First-principles data

Formula	Space group	Case	Functional	Remark	Result
baddeleyite-type HfO2	-	hafnium vacancy, N↑ − N↓ equivalent to 1 μB at q = -3 and 0 μB at q = -4	HISS + one-dimensional multiphonon theory with HSE06 coupling	one charge is never the lowest (negative U); the host also self-traps holes; from an extrapolated curve; other routes probably dominate; such values missed their lab check badly, and real capture can be far faster	direct multiphonon capture cross-section at 300 K (hole capture at charge -4) 2.5e-16 cm²
4H-SiC	-	nitrogen atom occupying a carbon lattice site paired with interstitial hydrogen, at the k site of C, total magnetic moment 1 μ_B for q = +1 and 0 μ_B for q = 0	HSE06 + one-dimensional multiphonon theory	one charge is never the lowest (negative U); such values missed their lab check badly, and real capture can be far faster	direct multiphonon capture cross-section at 300 K (hole capture at charge 0) 3.5e-15 cm²; direct multiphonon capture cross-section at 150 K (hole capture at charge 0) 5.1e-15 cm²; direct multiphonon capture cross-section at 450 K (hole capture at charge 0) 2.7e-15 cm²; direct multiphonon capture coefficient at 300 K (hole capture at charge 0) 3.2e-08 cm³/s; activation energy of the capture cross-section near 300 K (hole capture at charge 0) -0.02 eV
monoclinic ZrO2	-	lithium atom occupying a zirconium lattice site, N↑ − N↓ equivalent to 1 μB at q = -2 and 0 μB at q = -3	HISS + one-dimensional multiphonon theory with HSE06 coupling	one charge is never the lowest (negative U); the host also self-traps holes; from an extrapolated curve; near or past the s-wave limit, so it only shows fast capture; such values missed their lab check badly, and real capture can be far faster	direct multiphonon capture cross-section at 300 K (hole capture at charge -3) 1.6e-12 cm²
hexagonal GaN	-	antisite gallium on the nitrogen sublattice, N↑ − N↓ equivalent to 2 μB at q = 0 and 1 μB at q = -1	DD-r²SCAN + one-dimensional multiphonon theory with HSE06 coupling	from an extrapolated curve; other routes probably dominate; such values missed their lab check badly, and real capture can be far faster	direct multiphonon capture cross-section at 300 K (electron capture at charge 0) 3.1e-17 cm²
diamond cubic Si	-	substitutional gallium paired with interstitial carbon, overall spin moment 1 μB when the defect charge is 0, 0 μB when it is -1, metastable arrangement when it is 0	r²SCAN + one-dimensional multiphonon theory with HSE06 coupling	from an extrapolated curve; other routes probably dominate; such values missed their lab check badly, and real capture can be far faster	direct multiphonon capture cross-section at 300 K (hole capture at charge -1) 2e-18 cm²
α-Al2O3	R-3c, #167	antimony atom occupying an aluminum lattice site, N↑ − N↓ equivalent to 0 μB at q = +2 and 1 μB at q = +1	HSE06 + one-dimensional multiphonon theory	one charge is never the lowest (negative U); from an extrapolated curve; other routes probably dominate; such values missed their lab check badly, and real capture can be far faster	direct multiphonon capture cross-section at 300 K (electron capture at charge +2) 2.9e-16 cm²; direct multiphonon capture cross-section at 150 K (electron capture at charge +2) 2.1e-16 cm²; direct multiphonon capture cross-section at 450 K (electron capture at charge +2) 6.8e-16 cm²; direct multiphonon capture coefficient at 300 K (electron capture at charge +2) 5.4e-09 cm³/s; activation energy of the capture cross-section near 300 K (electron capture at charge +2) 0.04 eV
InGaZnO4	P2/m	Au on Ga's site, with its cations ordered, net spin 0 μB at charge 0 and 1 μB at charge -1	r²SCAN + one-dimensional multiphonon theory with HSE06 coupling	other routes probably dominate; such values missed their lab check badly, and real capture can be far faster	direct multiphonon capture cross-section at 300 K (hole capture at charge -1) 7.9e-17 cm²
beta-Si3N4	-	vanadium atom occupying a silicon lattice site, N↑ − N↓ equivalent to 2 μB at q = -1 and 3 μB at q = -2	DD-r²SCAN + one-dimensional multiphonon theory with HSE06 coupling	other routes probably dominate; such values missed their lab check badly, and real capture can be far faster	direct multiphonon capture cross-section at 300 K (electron capture at charge -1) 9.9e-22 cm²
wurtzite ZnO	-	interstitial nitrogen, N↑ − N↓ equivalent to 0 μB at q = +3 and 1 μB at q = +2	HISS + one-dimensional multiphonon theory with HSE06 coupling	the same atoms are lower as another defect; one charge is never the lowest (negative U); the repulsion is overstated; such values missed their lab check badly, and real capture can be far faster	direct multiphonon capture cross-section at 300 K (hole capture at charge +2) 6.3e-21 cm²
bixbyite In2O3	-	chromium atom occupying an indium lattice site, In site, CN = 6 (O), d_avg = 2.18 Å, M = 2 μB (q = +1), 3 μB (q = 0), metastable at q = +1	DD-r²SCAN + one-dimensional multiphonon theory with HSE06 coupling	the host also self-traps holes; from an extrapolated curve; near or past the s-wave limit, so it only shows fast capture; such values missed their lab check badly, and real capture can be far faster	direct multiphonon capture cross-section at 300 K (hole capture at charge 0) 1.2e-14 cm²
α-quartz SiO2	P3221, #154	interstitial gold, overall spin moment 1 μB when the defect charge is 0, 0 μB when it is -1, metastable arrangement when it is -1	HSE06 + one-dimensional multiphonon theory	one charge is never the lowest (negative U); such values missed their lab check badly, and real capture can be far faster	direct multiphonon capture cross-section at 300 K (electron capture at charge 0) 1.2e-17 cm²; direct multiphonon capture cross-section at 150 K (electron capture at charge 0) 4e-18 cm²; direct multiphonon capture cross-section at 450 K (electron capture at charge 0) 4e-17 cm²; direct multiphonon capture coefficient at 300 K (electron capture at charge 0) 2e-10 cm³/s; activation energy of the capture cross-section near 300 K (electron capture at charge 0) 0.06 eV
BN	F-43m, #216	oxygen atom occupying a nitrogen lattice site, N↑ − N↓ equivalent to 1 μB at q = 0 and 0 μB at q = -1	HSE06 + one-dimensional multiphonon theory	one charge is never the lowest (negative U); such values missed their lab check badly, and real capture can be far faster	direct multiphonon capture cross-section at 300 K (electron capture at charge 0) 9.7e-18 cm²; direct multiphonon capture cross-section at 150 K (electron capture at charge 0) 9.4e-20 cm²; direct multiphonon capture cross-section at 450 K (electron capture at charge 0) 1.9e-16 cm²; direct multiphonon capture coefficient at 300 K (electron capture at charge 0) 1.8e-10 cm³/s; activation energy of the capture cross-section near 300 K (electron capture at charge 0) 0.21 eV
wurtzite AlN	-	zinc atom occupying an aluminum lattice site, N↑ − N↓ equivalent to 1 μB at q = 0 and 0 μB at q = -1	HSE06 + one-dimensional multiphonon theory	from an extrapolated curve; near or past the s-wave limit, so it only shows fast capture; such values missed their lab check badly, and real capture can be far faster	direct multiphonon capture cross-section at 300 K (hole capture at charge -1) 5e-13 cm²; direct multiphonon capture cross-section at 150 K (hole capture at charge -1) 8.9e-13 cm²; direct multiphonon capture cross-section at 450 K (hole capture at charge -1) 3.8e-13 cm²; direct multiphonon capture coefficient at 300 K (hole capture at charge -1) 4.6e-06 cm³/s; activation energy of the capture cross-section near 300 K (hole capture at charge -1) -0.02 eV